[r2SCAN+rVV10] CoTb6Te2(010) surface (Pmc21), Tb-terminated, with Te beneath: specific surface energy = 0.86 J/m^2
[r²SCAN] RuZnSr2O6(20-1) surface (C2/m), terminated by a half layer of Zn, with SrO2 beneath: specific surface energy = 1.03 J/m^2
[r²SCAN] Ba2TmCu3O6 (P4/mmm), (101) surface, ending in CuO over Ba: specific surface energy = 1.11 J/m^2
[r2SCAN+rVV10] BeZn3Te4(001) surface (I-42m), terminated by a half layer of Zn, with 2 Te beneath: specific surface energy = 0.65 J/m^2
[r²SCAN] SrCaO2 (I41/amd), (101) surface, ending in SrO over CaO: specific surface energy = 0.97 J/m^2
[r2SCAN+rVV10] Sn2BaSb2(01-12) surface (R-3m), Sn-terminated, with Sb beneath: specific surface energy = 0.46 J/m^2
[r²SCAN] Pd2Se (C2/c), (310) surface, ending in PdSe over Pd: specific surface energy = 0.48 J/m^2
[r²SCAN] Ni3Mg2Si(01-12) surface (R-3m), terminated by a half layer of NiSi, with Mg beneath: specific surface energy = 1.86 J/m^2
[r²SCAN] Ag5PtLa6(001) surface (Cmmm), terminated by a half layer of Ag, with 3 La beneath: specific surface energy = 0.94 J/m^2
[r2SCAN+rVV10] BaBAsS4 (Pnma), (101) surface, ending in S over 2 S: specific surface energy = 0.25 J/m^2
[r²SCAN] SmH3 (P-3c1), (10-11) surface, ending in 2 H over H and Sm: specific surface energy = 1.07 J/m^2
[r²SCAN] Sc4Pd3Zn (P4/mmm), (104) surface, ending in Sc4Pd3Zn over Sc4Pd3Zn: specific surface energy = 1.32 J/m^2
[r²SCAN] Y2S3 (Pnma), (001) surface, ending in Y over S: specific surface energy = 0.97 J/m^2
[r²SCAN] Ru3YSi2(11-21) surface (P6/mmm), terminated by a half layer of Ru, with YRu2Si2 beneath: specific surface energy = 1.89 J/m^2
[r²SCAN] AuTi3H3(211) surface (Pm-3n), TiH-terminated, with TiAuH beneath: specific surface energy = 1.72 J/m^2
[r2SCAN+rVV10] SnS2 (R-3m), (0001) surface, ending in S over Sn: specific surface energy = 0.14 J/m^2
[r²SCAN] L21 ZnNi2Ge(111) surface, terminated by a half layer of Zn, with Ni beneath: specific surface energy = 1.51 J/m^2
[r²SCAN] Ga-I(110) surface, Ga-terminated, with Ga beneath: specific surface energy = 0.73 J/m^2; vs expt.: Ga (Cmce): mean surface energy 0.77 J/m² (293 K)
[r²SCAN] YPtIn (P-62m), (10-10) surface, ending in Y over Pt: specific surface energy = 1.43 J/m^2
[r²SCAN] CePt4In (F-43m), (100) surface, ending in half a plane of Ce over 2 Pt: specific surface energy = 1.35 J/m^2
[r²SCAN] CuBa2O3(101) surface (Immm), Ba-terminated, with O beneath (remark: The ionisation energy lies outside the usual range, so it may be wrong): specific surface energy = 0.98 J/m^2
[r²SCAN] RhBa4O6(10-11) surface (R-3c), terminated by a half layer of Rh, with 2 O beneath: specific surface energy = 1.00 J/m^2
[r²SCAN] Fe3Y4B6(110) surface (C2/m), terminated by a half layer of B, with Y, Y, 2 B and Fe beneath: specific surface energy = 1.92 J/m^2
[r²SCAN] Ru7Ba2O18(011) surface (P-1), terminated by O (out of 3 O), with O, Ru, 2 O (out of 3 O) and Ru beneath: specific surface energy = 1.00 J/m^2